Simulation summary

crystal  symmetry  theory  remark  largest atomic moment [μB]  magnetisation [T]  size of the spin polarisation at Fermi level [%]  lead of parallel spins over the best other order [meV per magnetic atom]
Y5Bi3F  P63/mcm  r2SCAN  the magnetic order is undecided  0.23  0.00  0.0  -1.3